Relaxed structures from a DFT study of Au on Si's site next to S on Si's site in Si (Fd-3m)

They can include metastable forms and reference structures, such as a clean host or a free molecule. Learned potentials proposed many of the starting structures, and made any amorphous part.

A periodic cell (AuSSi214, charge -1), relaxed in HSE06:
216
Lattice="16.3327 0 0 0 0 16.3327 0 -16.3327 0" pbc="T T T"
Si 0.677 -15.652 0.673
Si 6.134 -15.653 0.69
Si 11.569 -15.652 0.676
Si 3.4 -12.932 0.681
Si 8.848 -12.93 0.679
Si 14.29 -12.931 0.676
Si 0.68 -10.201 0.688
Si 6.124 -10.209 0.68
Si 11.568 -10.21 0.679
Si 3.401 -7.485 0.677
Si 8.848 -7.486 0.68
Si 14.291 -7.496 0.69
Si 0.68 -4.763 0.676
Si 6.123 -4.763 0.677
Si 11.57 -4.762 0.681
Si 3.401 -2.042 0.676
Si 8.839 -2.042 0.688
Si 14.29 -2.039 0.673
Si 4.762 -14.291 2.043
Si 10.208 -14.291 2.039
Si 15.652 -14.292 2.039
Si 2.04 -11.576 2.048
Si 7.485 -11.57 2.042
Si 12.93 -11.57 2.039
Si 4.762 -8.849 2.04
Si 10.208 -8.847 2.042
Si 15.651 -8.843 2.046
Si 2.04 -6.124 2.038
Si 7.487 -6.124 2.04
Si 12.929 -6.124 2.043
Si 4.762 -3.402 2.038
Si 10.214 -3.402 2.048
Si 15.649 -3.402 2.035
Si 2.04 -0.679 2.035
Si 7.481 -0.68 2.046
Si 12.931 -0.681 2.039
Si 3.397 -15.653 3.403
Si 8.837 -15.653 3.393
Si 14.284 -15.645 3.401
Si 0.676 -12.941 3.415
Si 6.122 -12.931 3.405
Si 11.568 -12.93 3.401
Si 3.401 -10.212 3.404
Si 8.848 -10.209 3.403
Si 14.291 -10.199 3.393
Si 0.683 -7.486 3.403
Si 6.127 -7.489 3.4
Si 11.569 -7.484 3.405
Si 3.408 -4.77 3.395
Si 8.85 -4.763 3.404
Si 14.291 -4.759 3.403
Si 0.678 -2.04 3.395
Si 6.124 -2.045 3.403
Si 11.579 -2.038 3.415
Si 15.647 -11.551 4.746
Si 2.044 -3.406 4.746
Si 10.19 -0.676 4.746
Si 2.037 -14.315 4.79
Si 7.484 -14.291 4.765
Si 12.924 -14.286 4.766
Si 4.759 -11.575 4.769
Si 10.208 -11.57 4.765
Si 2.04 -8.852 4.765
Si 7.487 -8.849 4.766
Si 12.929 -8.846 4.765
Si 4.766 -6.128 4.762
Si 10.213 -6.121 4.769
Si 15.645 -6.131 4.758
Si 7.49 -3.402 4.765
Si 12.953 -3.399 4.79
Si 4.769 -0.674 4.758
Si 15.65 -0.679 4.755
Si 6.124 -15.653 6.13
Si 11.543 -15.659 6.098
Si 3.393 -12.934 6.134
Si 8.846 -12.932 6.128
Si 14.297 -12.904 6.098
Si 0.68 -10.214 6.126
Si 6.123 -10.212 6.126
Si 11.57 -10.208 6.128
Si 3.408 -7.494 6.119
Si 8.85 -7.485 6.126
Si 14.291 -7.486 6.13
Si 0.701 -4.783 6.106
Si 6.132 -4.77 6.119
Si 11.573 -4.755 6.134
Si 3.421 -2.063 6.106
Si 8.852 -2.042 6.126
Si 0.632 -15.658 6.159
Si 14.296 -1.993 6.159
Si 4.738 -14.315 7.49
Si 10.212 -14.289 7.484
Si 15.596 -14.269 7.485
Si 2.027 -11.581 7.5
Si 7.479 -11.576 7.487
Si 12.927 -11.574 7.484
Si 4.762 -8.852 7.488
Si 15.649 -8.854 7.487
Si 10.214 -8.841 7.487
Si 2.044 -6.143 7.483
Si 7.49 -6.124 7.488
Si 12.953 -6.1 7.49
Si 4.781 -3.406 7.483
Si 10.219 -3.389 7.5
Si 15.677 -3.426 7.463
Si 2.064 -0.707 7.463
Si 7.492 -0.679 7.487
Si 12.907 -0.625 7.485
S 0.807 -2.169 8.72
Si 8.855 -15.652 8.85
Si 14.283 -15.645 8.81
Si 3.401 -10.214 8.847
Si 8.839 -10.201 8.848
Si 14.29 -10.217 8.85
Si 0.678 -7.494 8.849
Si 6.124 -7.486 8.844
Si 3.421 -4.783 8.826
Si 8.852 -4.763 8.847
Si 6.132 -2.04 8.849
Si 3.368 -15.658 8.896
Si 0.672 -12.956 8.855
Si 6.112 -12.941 8.851
Si 11.562 -12.924 8.857
Si 11.579 -7.474 8.851
Si 14.296 -4.73 8.896
Si 11.593 -2.034 8.855
Si 7.488 -14.292 10.208
Si 12.937 -14.299 10.17
Si 4.781 -11.551 10.213
Si 10.198 -11.56 10.203
Si 15.649 -11.583 10.211
Si 2.04 -8.854 10.211
Si 7.481 -8.843 10.209
Si 12.931 -8.85 10.208
Si 4.769 -6.131 10.215
Si 10.19 -6.143 10.213
Si 15.65 -6.134 10.21
Si 2.064 -3.426 10.182
Si 7.492 -3.402 10.211
Si 4.772 -0.679 10.21
Si 10.221 -0.678 10.211
Si 2.042 -14.269 10.264
Si 12.907 -3.404 10.264
Au 15.574 -0.603 10.286
Si 11.598 -15.657 11.564
Si 0.717 -15.645 11.577
Si 6.127 -15.645 11.576
Si 14.296 -12.96 11.564
Si 3.429 -12.904 11.563
Si 8.851 -12.931 11.57
Si 0.677 -10.217 11.57
Si 6.134 -10.199 11.569
Si 11.569 -10.213 11.57
Si 3.397 -7.486 11.569
Si 8.837 -7.496 11.569
Si 14.284 -7.489 11.576
Si 6.124 -4.759 11.569
Si 11.543 -4.791 11.563
Si 0.632 -4.73 11.564
Si 14.284 -2.079 11.576
Si 3.368 -1.993 11.564
Si 8.855 -2.039 11.57
Si 4.761 -14.286 12.936
Si 10.221 -14.302 12.92
Si 15.69 -14.299 12.923
Si 2.043 -11.574 12.933
Si 7.488 -11.57 12.93
Si 12.94 -11.583 12.92
Si 4.762 -8.846 12.931
Si 10.208 -8.85 12.93
Si 15.652 -8.85 12.929
Si 2.037 -6.1 12.906
Si 7.484 -6.124 12.931
Si 12.924 -6.123 12.936
Si 4.738 -3.399 12.906
Si 10.212 -3.405 12.933
Si 7.488 -0.681 12.929
Si 12.937 -0.719 12.923
Si 15.596 -3.404 12.953
Si 2.043 -0.625 12.953
Si 3.429 -15.659 14.317
Si 8.851 -15.652 14.291
Si 14.296 -15.657 14.262
Si 0.67 -12.924 14.298
Si 6.127 -12.93 14.292
Si 11.573 -12.935 14.287
Si 3.4 -10.208 14.29
Si 8.848 -10.21 14.292
Si 14.29 -10.213 14.291
Si 0.676 -7.474 14.281
Si 6.122 -7.484 14.291
Si 11.568 -7.489 14.292
Si 3.393 -4.755 14.287
Si 8.846 -4.762 14.29
Si 14.297 -4.791 14.317
Si 0.672 -2.034 14.267
Si 6.112 -2.038 14.281
Si 11.562 -2.032 14.298
Si 2.043 -14.289 15.648
Si 12.94 -14.302 15.639
Si 10.211 -11.573 15.649
Si 2.04 -8.841 15.646
Si 4.759 -6.121 15.647
Si 2.027 -3.389 15.641
Si 7.479 -3.402 15.646
Si 12.927 -3.405 15.648
Si 15.649 -0.678 15.639
Si 7.488 -14.291 15.652
Si 4.762 -11.57 15.652
Si 15.657 -11.56 15.662
Si 7.485 -8.847 15.652
Si 12.93 -8.85 15.652
Si 10.208 -6.124 15.652
Si 15.647 -6.143 15.67
Si 4.781 -0.676 15.67
Si 10.198 -0.686 15.662

A periodic cell (AuSSi214, net moment 1 μB), relaxed in HSE06:
216
Lattice="16.3327 0 0 0 0 16.3327 0 -16.3327 0" pbc="T T T"
Si 6.142 -15.685 0.646
Si 11.537 -4.744 0.635
Si 0.68 -15.646 0.683
Si 11.598 -15.625 0.71
Si 3.417 -12.943 0.679
Si 8.847 -12.92 0.68
Si 14.288 -12.923 0.686
Si 0.67 -10.218 0.682
Si 6.124 -10.198 0.677
Si 11.56 -10.193 0.678
Si 3.381 -7.503 0.676
Si 14.275 -7.474 0.676
Si 8.827 -7.442 0.661
Si 0.681 -4.767 0.681
Si 6.007 -4.744 0.741
Si 3.397 -2.048 0.689
Si 14.301 -2.039 0.681
S 8.982 -1.903 0.816
Si 4.787 -14.316 2.042
Si 10.213 -14.268 2.047
Si 15.655 -14.283 2.042
Si 2.049 -11.575 2.041
Si 7.483 -11.56 2.039
Si 12.924 -11.555 2.038
Si 4.76 -8.842 2.042
Si 10.187 -8.818 2.021
Si 15.642 -8.841 2.039
Si 2.037 -6.129 2.046
Si 7.428 -6.106 2.02
Si 12.902 -6.099 2.036
Si 15.656 -3.403 2.043
Si 2.038 -0.681 2.038
Si 12.956 -0.672 2.049
Si 4.691 -3.425 2.094
Si 10.245 -3.369 2.079
Si 7.517 -0.648 2.084
Si 3.405 -15.657 3.399
Si 8.876 -15.625 3.432
Si 14.303 -15.639 3.413
Si 0.685 -12.928 3.405
Si 6.128 -12.929 3.397
Si 11.575 -12.915 3.409
Si 3.404 -10.208 3.401
Si 8.845 -10.193 3.394
Si 14.288 -10.203 3.402
Si 0.674 -7.487 3.401
Si 6.125 -7.489 3.411
Si 11.558 -7.478 3.391
Si 14.287 -4.761 3.397
Si 8.801 -4.745 3.371
Si 6.13 -2.078 3.386
Si 0.679 -2.04 3.407
Si 11.597 -2.009 3.431
Si 3.354 -4.767 3.452
Si 10.202 -6.099 4.736
Si 4.783 -0.675 4.749
Si 2.047 -14.292 4.764
Si 7.48 -14.281 4.773
Si 12.933 -14.282 4.767
Si 4.762 -11.572 4.762
Si 10.205 -11.555 4.758
Si 15.653 -11.565 4.763
Si 7.478 -8.851 4.768
Si 2.039 -8.848 4.761
Si 12.923 -8.839 4.757
Si 4.755 -6.13 4.767
Si 15.646 -6.125 4.761
Si 2.013 -3.402 4.793
Si 7.483 -3.401 4.78
Si 12.939 -3.407 4.773
Si 10.216 -0.672 4.79
Si 15.657 -0.677 4.768
Si 0.687 -15.652 6.129
Si 6.126 -15.65 6.129
Si 11.58 -15.639 6.137
Si 3.405 -12.931 6.127
Si 8.852 -12.923 6.122
Si 14.295 -12.925 6.129
Si 0.681 -10.207 6.126
Si 6.125 -10.216 6.127
Si 11.568 -10.203 6.122
Si 3.4 -7.492 6.128
Si 8.842 -7.474 6.109
Si 14.287 -7.486 6.121
Si 0.664 -4.766 6.136
Si 6.117 -4.771 6.129
Si 11.563 -4.761 6.121
Si 3.412 -2.043 6.117
Si 8.847 -2.039 6.135
Si 14.295 -2.036 6.128
Si 4.764 -14.291 7.492
Si 10.209 -14.282 7.489
Si 15.655 -14.291 7.489
Si 2.042 -11.57 7.487
Si 7.484 -11.576 7.484
Si 12.929 -11.565 7.486
Si 4.761 -8.854 7.485
Si 10.206 -8.841 7.476
Si 15.651 -8.846 7.484
Si 2.038 -6.128 7.485
Si 7.485 -6.126 7.485
Si 12.927 -6.125 7.48
Si 4.763 -3.403 7.488
Si 10.209 -3.403 7.49
Si 15.651 -3.402 7.485
Si 2.051 -0.68 7.486
Si 7.485 -0.677 7.492
Si 12.934 -0.677 7.491
Si 8.849 -15.646 8.846
Si 0.684 -12.932 8.85
Si 8.848 -10.218 8.837
Si 14.292 -10.207 8.847
Si 0.682 -7.489 8.848
Si 6.124 -7.493 8.843
Si 11.568 -7.487 8.841
Si 3.4 -4.768 8.844
Si 8.847 -4.767 8.847
Si 14.303 -4.766 8.831
Si 0.679 -2.042 8.846
Si 11.573 -2.04 8.846
Si 3.408 -15.655 8.854
Si 14.295 -15.652 8.854
Si 6.127 -12.93 8.851
Si 11.571 -12.928 8.852
Si 3.403 -10.212 8.851
Si 6.126 -2.044 8.85
Si 2.045 -14.293 10.211
Si 7.485 -14.292 10.21
Si 12.931 -14.292 10.213
Si 4.765 -11.571 10.214
Si 10.207 -11.575 10.216
Si 15.653 -11.57 10.208
Si 7.488 -8.862 10.192
Si 2.043 -8.849 10.21
Si 12.928 -8.848 10.206
Si 4.765 -6.128 10.204
Si 10.212 -6.129 10.203
Si 15.651 -6.128 10.204
Si 2.037 -3.406 10.203
Si 7.485 -3.408 10.209
Si 12.959 -3.402 10.179
Si 4.767 -0.686 10.216
Si 10.205 -0.681 10.204
Si 15.652 -0.68 10.218
Si 8.842 -7.502 11.547
Si 11.618 -4.766 11.52
Si 0.687 -15.655 11.574
Si 6.135 -15.658 11.572
Si 11.565 -15.657 11.571
Si 3.407 -12.937 11.574
Si 8.845 -12.943 11.584
Si 14.293 -12.931 11.571
Si 0.684 -10.212 11.57
Si 6.124 -10.204 11.572
Si 11.568 -10.208 11.571
Si 3.403 -7.486 11.57
Si 14.294 -7.492 11.566
Si 0.678 -4.768 11.566
Si 6.128 -4.776 11.567
Si 3.4 -2.054 11.566
Si 8.856 -2.047 11.563
Si 14.283 -2.043 11.578
Si 4.767 -14.303 12.934
Si 15.658 -14.291 12.93
Si 2.048 -11.571 12.931
Si 7.487 -11.566 12.932
Si 12.928 -11.572 12.929
Si 15.652 -8.854 12.928
Si 4.773 -8.832 12.94
Si 10.208 -8.842 12.926
Si 2.037 -6.128 12.931
Si 7.514 -6.129 12.907
Si 12.933 -6.13 12.921
Si 4.757 -3.418 12.924
Si 10.26 -3.425 12.857
Si 15.654 -3.403 12.93
Si 2.05 -0.686 12.933
Si 7.468 -0.72 12.935
Si 12.915 -0.675 12.95
Si 10.208 -14.316 12.953
Si 8.907 -4.744 14.173
Si 3.406 -15.658 14.301
Si 8.812 -15.685 14.309
Si 14.296 -15.65 14.292
Si 0.685 -12.93 14.294
Si 6.121 -12.928 14.288
Si 11.564 -12.929 14.294
Si 3.405 -10.204 14.291
Si 8.843 -10.198 14.29
Si 14.293 -10.215 14.291
Si 0.676 -7.493 14.29
Si 6.129 -7.452 14.296
Si 11.577 -7.489 14.291
Si 3.401 -4.776 14.294
Si 14.295 -4.77 14.283
Si 6.114 -2.08 14.279
Si 11.552 -2.078 14.297
Si 0.684 -2.044 14.293
Si 12.939 -14.281 15.646
Si 10.205 -11.56 15.65
Si 12.934 -8.851 15.645
Si 7.48 -8.831 15.646
Si 10.185 -6.106 15.595
Au 7.426 -3.588 15.593
Si 12.946 -3.401 15.649
Si 4.769 -0.721 15.634
Si 2.044 -14.292 15.652
Si 7.487 -14.282 15.653
Si 4.766 -11.566 15.653
Si 15.65 -11.576 15.651
Si 2.026 -8.862 15.655
Si 4.74 -6.13 15.681
Si 15.652 -6.126 15.652
Si 2.043 -3.408 15.652
Si 15.658 -0.677 15.651
Si 10.25 -0.648 15.683

A periodic cell (AuSSi214, charge +1, net moment 2 μB), relaxed in HSE06:
216
Lattice="16.3327 0 0 0 0 16.3327 0 -16.3327 0" pbc="T T T"
Si 11.623 -15.598 0.646
Si 6.117 -15.663 0.692
Si 0.688 -15.649 0.68
Si 3.401 -12.926 0.679
Si 8.85 -12.912 0.678
Si 14.306 -12.915 0.684
Si 0.68 -10.208 0.68
Si 6.125 -10.208 0.68
Si 11.572 -10.201 0.68
Si 3.391 -7.498 0.684
Si 8.843 -7.487 0.685
Si 14.295 -7.488 0.679
Si 0.681 -4.764 0.68
Si 6.099 -4.79 0.694
Si 11.558 -4.771 0.692
Au 8.796 -2.092 0.731
Si 3.401 -2.046 0.685
Si 14.31 -2.039 0.678
Si 4.758 -14.284 2.042
Si 10.177 -14.312 2.019
Si 15.654 -14.292 2.036
Si 2.039 -11.569 2.04
Si 7.481 -11.565 2.046
Si 12.929 -11.567 2.037
Si 4.759 -8.852 2.043
Si 10.207 -8.846 2.042
Si 15.653 -8.85 2.04
Si 2.036 -6.13 2.043
Si 7.478 -6.135 2.049
Si 12.938 -6.131 2.042
Si 4.753 -3.41 2.049
Si 15.657 -3.407 2.046
Si 2.043 -0.681 2.042
Si 12.909 -0.712 2.019
Si 10.221 -3.463 2.102
Si 7.425 -0.668 2.102
Si 3.405 -15.655 3.402
Si 8.835 -15.663 3.41
Si 14.272 -15.649 3.38
Si 0.68 -12.931 3.402
Si 6.124 -12.931 3.403
Si 11.572 -12.95 3.38
Si 3.4 -10.212 3.404
Si 8.847 -10.208 3.403
Si 14.29 -10.208 3.401
Si 0.677 -7.489 3.404
Si 6.12 -7.494 3.408
Si 11.566 -7.484 3.402
Si 3.394 -4.769 3.408
Si 8.834 -4.79 3.429
Si 14.29 -4.764 3.403
Si 6.099 -2.055 3.429
Si 11.558 -2.054 3.41
Si 0.681 -2.041 3.403
Si 10.207 -11.581 4.75
Si 15.641 -0.682 4.75
Si 2.043 -14.292 4.76
Si 7.485 -14.283 4.77
Si 12.926 -14.295 4.758
Si 4.762 -11.571 4.765
Si 15.653 -11.568 4.76
Si 7.484 -8.852 4.768
Si 2.041 -8.848 4.764
Si 12.929 -8.846 4.76
Si 4.761 -6.128 4.767
Si 10.205 -6.141 4.78
Si 15.65 -6.126 4.765
Si 2.036 -3.405 4.768
Si 7.478 -3.41 4.774
Si 12.938 -3.404 4.77
Si 4.747 -0.683 4.78
Si 10.204 -0.685 4.765
Si 0.677 -15.652 6.115
Si 6.125 -15.655 6.123
Si 11.567 -15.654 6.121
Si 3.403 -12.933 6.124
Si 8.848 -12.926 6.127
Si 14.291 -12.93 6.117
Si 0.68 -10.208 6.124
Si 6.123 -10.212 6.127
Si 11.569 -10.212 6.115
Si 3.401 -7.488 6.127
Si 8.844 -7.498 6.136
Si 14.289 -7.485 6.124
Si 0.677 -4.766 6.128
Si 6.12 -4.769 6.133
Si 11.566 -4.763 6.123
Si 3.391 -2.045 6.136
Si 8.843 -2.046 6.126
Si 14.295 -2.041 6.127
Si 4.767 -14.292 7.484
Si 10.21 -14.289 7.481
Si 15.656 -14.288 7.477
Si 2.044 -11.568 7.483
Si 7.487 -11.569 7.488
Si 12.933 -11.565 7.477
Si 10.21 -8.851 7.49
Si 4.763 -8.848 7.487
Si 15.653 -8.844 7.483
Si 2.041 -6.125 7.487
Si 7.484 -6.13 7.491
Si 12.929 -6.122 7.484
Si 4.759 -3.405 7.491
Si 10.207 -3.403 7.485
Si 15.653 -3.401 7.488
Si 2.037 -0.678 7.49
Si 7.485 -0.681 7.485
Si 12.932 -0.679 7.481
Si 8.847 -15.649 8.84
Si 14.298 -15.649 8.836
Si 0.685 -12.929 8.842
Si 6.126 -12.931 8.847
Si 11.572 -12.924 8.836
Si 3.404 -10.208 8.847
Si 8.847 -10.208 8.847
Si 14.292 -10.204 8.842
Si 0.68 -7.485 8.847
Si 8.847 -4.764 8.846
Si 14.29 -4.763 8.847
Si 0.68 -2.041 8.847
Si 6.125 -2.041 8.846
Si 11.572 -2.041 8.84
Si 3.412 -15.652 8.85
Si 6.123 -7.489 8.851
Si 11.569 -7.476 8.85
Si 3.4 -4.765 8.851
Si 2.05 -14.288 10.204
Si 7.491 -14.292 10.206
Si 12.945 -14.276 10.188
Si 4.767 -11.568 10.207
Si 10.216 -11.562 10.2
Si 15.659 -11.562 10.201
Si 2.044 -8.844 10.207
Si 7.487 -8.85 10.207
Si 12.933 -8.838 10.204
Si 4.763 -6.126 10.21
Si 10.207 -6.111 10.219
Si 15.653 -6.121 10.207
Si 2.039 -3.401 10.207
Si 7.482 -3.407 10.203
Si 12.929 -3.398 10.206
Si 4.777 -0.682 10.219
Si 10.212 -0.676 10.195
Si 15.66 -0.672 10.2
Si 11.581 -15.64 11.536
Si 0.691 -15.649 11.562
Si 6.147 -15.649 11.588
Si 3.41 -12.93 11.569
Si 8.844 -12.915 11.554
Si 14.3 -12.922 11.56
Si 0.685 -10.204 11.568
Si 6.126 -10.208 11.57
Si 11.572 -10.197 11.562
Si 3.403 -7.485 11.571
Si 8.848 -7.488 11.565
Si 14.291 -7.478 11.568
Si 0.68 -4.763 11.57
Si 6.124 -4.764 11.57
Si 11.572 -4.742 11.588
Si 3.401 -2.041 11.565
Si 8.85 -2.039 11.55
Si 14.306 -2.045 11.554
Si 4.769 -14.295 12.934
Si 10.249 -14.252 12.891
Si 15.672 -14.276 12.915
Si 2.05 -11.565 12.927
Si 7.491 -11.567 12.931
Si 12.945 -11.55 12.915
Si 4.767 -8.846 12.931
Si 10.21 -8.842 12.928
Si 15.656 -8.838 12.927
Si 2.043 -6.122 12.931
Si 7.485 -6.131 12.922
Si 12.926 -6.12 12.934
Si 4.758 -3.403 12.922
Si 15.654 -3.398 12.931
Si 2.046 -0.679 12.928
Si 12.969 -0.64 12.891
Si 10.177 -3.38 12.951
Si 7.508 -0.712 12.951
Si 8.882 -15.598 14.237
Si 11.623 -2.007 14.237
Si 3.406 -15.654 14.293
Si 14.324 -15.64 14.279
Si 0.691 -12.924 14.288
Si 6.147 -12.95 14.288
Si 11.581 -12.898 14.279
Si 3.412 -10.212 14.291
Si 8.847 -10.201 14.288
Si 14.298 -10.197 14.288
Si 0.677 -7.476 14.291
Si 6.125 -7.484 14.293
Si 11.567 -7.482 14.293
Si 3.405 -4.763 14.294
Si 8.835 -4.771 14.302
Si 14.272 -4.742 14.288
Si 6.117 -2.053 14.302
Si 0.688 -2.041 14.288
S 10.36 -0.529 15.501
Si 12.969 -14.252 15.611
Si 10.212 -11.556 15.648
Si 15.66 -11.562 15.644
Si 2.037 -8.851 15.65
Si 7.425 -3.463 15.639
Si 15.665 -0.676 15.648
Si 2.046 -14.289 15.65
Si 7.508 -14.312 15.683
Si 4.777 -11.581 15.653
Si 7.485 -8.846 15.653
Si 12.932 -8.842 15.65
Si 4.747 -6.141 15.655
Si 10.204 -6.127 15.656
Si 15.641 -6.111 15.653
Si 2.043 -3.403 15.653
Si 12.909 -3.38 15.683
Si 4.762 -0.685 15.656

A periodic cell (AuSSi214, net moment 1 μB), relaxed in HSE06:
216
Lattice="16.3327 0 0 0 0 16.3327 0 -16.3327 0" pbc="T T T"
Si 11.612 -15.619 0.648
Si 6.132 -15.692 0.697
Si 0.688 -15.648 0.68
Si 3.406 -12.931 0.68
Si 8.849 -12.92 0.678
Si 14.301 -12.919 0.685
Si 0.679 -10.214 0.681
Si 6.128 -10.205 0.678
Si 11.567 -10.198 0.682
Si 3.388 -7.501 0.677
Si 8.842 -7.469 0.685
Si 14.295 -7.489 0.687
Si 0.681 -4.764 0.68
Si 6.102 -4.768 0.65
Si 11.546 -4.743 0.737
Au 8.787 -2.226 0.737
Si 3.405 -2.046 0.68
Si 14.308 -2.039 0.682
Si 4.769 -14.297 2.03
Si 10.174 -14.323 2.023
Si 15.658 -14.289 2.039
Si 2.047 -11.568 2.038
Si 7.483 -11.566 2.044
Si 12.926 -11.567 2.037
Si 15.655 -8.853 2.04
Si 4.767 -8.842 2.041
Si 10.205 -8.836 2.041
Si 2.039 -6.131 2.041
Si 7.491 -6.09 2.036
Si 12.938 -6.126 2.04
Si 4.763 -3.414 2.037
Si 15.657 -3.409 2.048
Si 2.046 -0.682 2.039
Si 12.914 -0.716 2.035
Si 7.477 -0.718 2.055
Si 10.267 -3.38 2.159
Si 3.412 -15.657 3.398
Si 8.831 -15.69 3.398
Si 14.277 -15.646 3.382
Si 11.57 -12.954 3.379
Si 0.687 -12.929 3.401
Si 6.129 -12.941 3.398
Si 3.41 -10.209 3.4
Si 8.849 -10.204 3.399
Si 14.29 -10.21 3.402
Si 0.681 -7.492 3.403
Si 6.135 -7.47 3.391
Si 11.57 -7.48 3.405
Si 3.4 -4.766 3.4
Si 8.875 -4.767 3.425
Si 14.295 -4.768 3.41
Si 6.119 -2.056 3.408
Si 0.684 -2.041 3.402
Si 11.622 -2.063 3.474
Si 10.207 -11.581 4.748
Si 2.05 -14.293 4.757
Si 7.497 -14.296 4.76
Si 12.927 -14.295 4.76
Si 4.769 -11.575 4.757
Si 15.656 -11.569 4.76
Si 2.046 -8.851 4.761
Si 7.486 -8.842 4.76
Si 12.93 -8.846 4.761
Si 4.765 -6.124 4.761
Si 10.204 -6.14 4.784
Si 15.656 -6.13 4.765
Si 2.04 -3.406 4.765
Si 7.489 -3.414 4.765
Si 12.98 -3.405 4.811
Si 4.762 -0.692 4.766
Si 10.218 -0.685 4.769
Si 15.645 -0.682 4.753
Si 0.682 -15.651 6.114
Si 6.129 -15.657 6.115
Si 11.567 -15.651 6.128
Si 3.407 -12.931 6.12
Si 8.848 -12.93 6.121
Si 14.293 -12.93 6.118
Si 0.683 -10.208 6.123
Si 6.127 -10.209 6.117
Si 11.569 -10.213 6.116
Si 3.405 -7.488 6.121
Si 8.85 -7.5 6.139
Si 14.29 -7.486 6.126
Si 0.681 -4.766 6.127
Si 6.127 -4.766 6.128
Si 11.574 -4.767 6.128
Si 3.399 -2.044 6.128
Si 8.847 -2.046 6.123
Si 14.321 -2.04 6.152
Si 4.77 -14.293 7.478
Si 10.211 -14.284 7.485
Si 15.657 -14.29 7.478
Si 2.046 -11.57 7.481
Si 7.489 -11.568 7.48
Si 12.933 -11.566 7.479
Si 4.765 -8.851 7.481
Si 10.21 -8.856 7.494
Si 15.654 -8.845 7.484
Si 2.043 -6.128 7.483
Si 7.486 -6.131 7.489
Si 12.93 -6.125 7.49
Si 4.762 -3.406 7.487
Si 10.209 -3.405 7.484
Si 15.665 -3.404 7.5
Si 2.041 -0.68 7.486
Si 7.488 -0.682 7.481
Si 12.935 -0.678 7.486
Si 3.413 -15.651 8.845
Si 8.847 -15.648 8.839
Si 14.296 -15.648 8.841
Si 0.685 -12.929 8.842
Si 6.126 -12.929 8.84
Si 11.571 -12.92 8.843
Si 3.404 -10.208 8.844
Si 8.846 -10.214 8.847
Si 14.291 -10.203 8.845
Si 0.68 -7.484 8.847
Si 6.123 -7.492 8.846
Si 3.399 -4.766 8.846
Si 8.847 -4.765 8.846
Si 0.681 -2.04 8.846
Si 6.125 -2.041 8.843
Si 11.571 -2.041 8.842
Si 11.568 -7.479 8.856
Si 14.289 -4.763 8.851
Si 2.049 -14.29 10.203
Si 7.488 -14.289 10.202
Si 12.942 -14.277 10.194
Si 4.767 -11.569 10.204
Si 10.214 -11.561 10.209
Si 15.657 -11.564 10.202
Si 7.487 -8.854 10.204
Si 2.043 -8.845 10.206
Si 12.93 -8.841 10.21
Si 4.762 -6.13 10.203
Si 10.204 -6.112 10.223
Si 15.649 -6.124 10.21
Si 2.026 -3.404 10.195
Si 7.479 -3.409 10.202
Si 12.925 -3.399 10.21
Si 4.774 -0.682 10.214
Si 10.209 -0.677 10.196
Si 15.657 -0.674 10.203
Si 11.578 -15.643 11.542
Si 3.375 -2.04 11.539
Si 0.686 -15.648 11.564
Si 6.146 -15.646 11.583
Si 3.409 -12.93 11.567
Si 8.842 -12.919 11.559
Si 14.295 -12.92 11.565
Si 0.682 -10.203 11.568
Si 6.124 -10.21 11.569
Si 11.567 -10.193 11.573
Si 3.401 -7.486 11.57
Si 8.84 -7.49 11.563
Si 14.285 -7.477 11.574
Si 0.675 -4.764 11.571
Si 6.117 -4.768 11.564
Si 11.564 -4.738 11.595
Si 8.845 -2.039 11.552
Si 14.301 -2.045 11.558
Si 4.767 -14.295 12.933
Si 10.238 -14.264 12.899
Si 15.665 -14.277 12.918
Si 2.047 -11.566 12.926
Si 7.49 -11.568 12.934
Si 12.937 -11.553 12.922
Si 4.766 -8.846 12.93
Si 10.206 -8.831 12.937
Si 15.65 -8.841 12.929
Si 2.036 -6.126 12.93
Si 7.486 -6.128 12.92
Si 12.92 -6.116 12.94
Si 4.715 -3.405 12.879
Si 15.649 -3.399 12.935
Si 2.042 -0.678 12.925
Si 7.492 -0.716 12.946
Si 12.959 -0.647 12.9
Si 10.163 -3.383 12.96
Si 8.879 -15.619 14.248
Si 6.053 -2.064 14.237
Si 3.4 -15.652 14.293
Si 14.318 -15.643 14.282
Si 6.149 -12.954 14.29
Si 0.684 -12.921 14.289
Si 11.575 -12.906 14.285
Si 3.411 -10.214 14.29
Si 8.845 -10.198 14.292
Si 14.286 -10.193 14.293
Si 0.671 -7.479 14.292
Si 6.121 -7.48 14.289
Si 11.549 -7.457 14.311
Si 3.399 -4.767 14.286
Si 8.79 -4.745 14.31
Si 14.264 -4.737 14.296
Si 0.685 -2.041 14.289
Si 11.607 -2.007 14.252
S 10.344 -0.541 15.516
Si 2.042 -14.285 15.648
Si 12.96 -14.263 15.622
Si 15.651 -11.561 15.646
Si 2.032 -8.856 15.65
Si 7.37 -3.384 15.589
Si 4.76 -0.686 15.642
Si 7.505 -14.324 15.686
Si 4.779 -11.581 15.653
Si 10.209 -11.558 15.651
Si 7.486 -8.836 15.654
Si 12.923 -8.831 15.653
Si 4.743 -6.141 15.655
Si 10.188 -6.08 15.671
Si 15.637 -6.112 15.655
Si 2.043 -3.405 15.651
Si 12.899 -3.382 15.697
Si 15.663 -0.677 15.651
